gas-phase EI fragmentation TiF(NH3) + e⁻ → [Ti(NH3)]⁺ + F + 2e⁻ by r2SCAN-D4//ωB97X-D3(BJ) (remark: not checked against measurements; a ground state's spin is unsure) => thermochemical threshold energy at 0 K 11.54 eV
pseudomorphic Co on bare θ-TaN(0001), ending in Ta, 2 monolayers by r2SCAN+rVV10 (remark: the slab's magnetism may be an artefact) => work function 4.12 eV, shortest distance from the first layer to substrate Ta 2.66 Å, Bader charge per atom of the first layer -0.33 e, magnitude of the top layer's Hirshfeld spin moment per atom 2.07 μB, top layer's d-band centre relative to the Fermi level -1.73 eV
gas-phase DEA channel Ni(OH)2 + e⁻ → Ni(OH)⁻ + OH by CCSD(T)//ωB97X-D3(BJ) (remark: not checked against measurements; a ground state's spin is unsure) => thermochemical threshold energy at 0 K 3.14 eV
the reaction SiF4* → SiF3* + F* on Mo(110) precovered with 14.3 Si per nm², 1.12 nm² cell by rev-vdW-DF2 => Si-F distance in the transition state (breaking bond) 1.75 Å, magnitude of the transition state's imaginary frequency (rigid slab) 64 cm-1, net Bader charge on the adsorbate in the transition state -0.50 e, zero-point correction to the forward barrier -0.04 eV
CHOH adsorbed on Al-terminated Al3Ta(110) by RPBE//rev-vdW-DF2 (remark: the same calculation in rev-vdW-DF2 missed its lab check) => formation energy (against CH4(g), H2O(g) and H2(g)) 2.49 eV
ZrN [Fm-3m], C trapped at a vacancy of N, C next to 6 Zr by PBEsol on rescaled r2SCAN geometries (remark: not checked against measurements) => binding energy of interstitial C to the vacancy (positive if they attract, without zero-point energy) 5.89 eV, binding energy of interstitial C to the vacancy (positive if they attract, with zero-point energy from r2SCAN) 5.89 eV
gaseous SnCl(OH)2, name: chlorodihydroxotin by CCSD(T)//ωB97X-D3(BJ) (remark: not checked against measurements) => vertical ionization energy 9.18 eV, adiabatic ionization energy 8.25 eV, vertical electron affinity 2.67 eV, adiabatic electron affinity 3.50 eV, anion vertical detachment energy 4.19 eV
aqueous ligand exchange [Ca(H2O)8]²⁺ + F⁻ → [CaF(H2O)7]⁺ + H2O by ωB97M-V/SMD//B3LYP-D4 with 12 explicit outer waters (remark: this method missed its lab check; the method's mean absolute error on like measurements is 1.8 log units) => log10 of the binding constant at 25 °C 3.2, standard Gibbs energy of reaction at 25 °C -18.1 kJ/mol
C3H4N2(aq) ⇌ H⁺(aq) + C3H3N2⁻(aq), ligand, in any protonation state: pyrazole by ωB97M-V/SMD//B3LYP-D4 with 12 explicit outer waters plus a DLPNO-CCSD(T) correction found without them (remark: the method's mean absolute error on like measurements is 1.0 log units) => pKa at 25 °C 13.2
Rh [Fm-3m], free-standing 0.76 nm thick (100) film, 4 atomic layers, with 6.9 N atoms/nm² adsorbed in an ordered layer on the top face by PBEsol on rescaled r2SCAN geometries => density of states at the Fermi level (per atom of the conductor) 1.44 states/(eV atom)
amorphous In-Ga oxide (In:Ga = 1:2), O atom (bonded to 3 In and 1 Ga; 3.44 Å from the defect) at an O vacancy (charge +2; the missing O was bonded to 2 In and 1 Ga; nearest metals Ga at 2.1 Å, In at 2.4 Å, In at 2.7 Å, Ga at 3.0 Å and Ga at 3.4 Å) by LAK on r2SCAN geometries (remark: such values missed their lab check; a learned potential made the glass) => quadrupole coupling C_Q of ¹⁷O 1.99 MHz
the reaction SiClF* → SiCl* + F* on Si-terminated TaSi2(10-12) by rev-vdW-DF2 (remark: not checked against measurements) => reaction energy (each species adsorbed separately) -0.29 eV
Si substituting for Ru at the Σ3 (111)[1-10] symmetric tilt grain boundary in CsCl-type RuAl, 1.62 solute atoms per nm² by DFT-r2SCAN => shortest Si-Ru distance 2.33 Å, shortest Si-Al distance 2.54 Å, Bader charge of the Si solute -0.48 e, expansion normal to the boundary, relative to the clean one 0.00 Å
loss of one Cl atom from adsorbed SiCl3N(CH3)2 to the surface, forming SiCl2N(CH3)2* and Cl*, on Si-terminated NbSi2(10-12) by harmonic transition-state theory on RPBE//rev-vdW-DF2 (remark: the reactant is unbound in this method, so this means little) => log10 of the forward rate constant in s⁻¹ (200 °C) 1.9, log10 of the forward rate constant in s⁻¹ (300 °C) 3.6, log10 of the forward rate constant in s⁻¹ (400 °C) 4.8
dissociation of adsorbed Al(CH3CH(CH2)CH3)(Cp) into adsorbed Al(CH3CH(CH2)CH3) and adsorbed Cp on the Al/Rh-terminated RhAl(110) surface by harmonic transition-state theory on optB88-vdW//rev-vdW-DF2 (remark: the same calculation in rev-vdW-DF2 missed its lab check on barriers) => log10 of the forward rate constant in s⁻¹ (200 °C) 11.3, log10 of the forward rate constant in s⁻¹ (300 °C) 11.7, log10 of the forward rate constant in s⁻¹ (400 °C) 12.0, log10 of the backward rate constant in s⁻¹ (300 °C, per site at unit coverages) 9.5
a-SiO2 with OH:Si = 1:6 (Si36O75H6 cell), one NH3 molecule by transition-state theory on r2SCAN+rVV10 (remark: not checked against measurements; the glass is a bond-switching model; may hold only below about 10^-1 Pa; uncertain by an order of magnitude or more; a real film may be far more permeable; in some cells what the saddle joins is unconfirmed, or the barrier is only a lower bound for its path, or a lower path may be missing, or one of the path's saddles is unconfirmed, so the barrier may be too low) => log10 of the permeability in mol/(m s Pa) (dilute gas, 25 °C, median over 5 cells) -22.3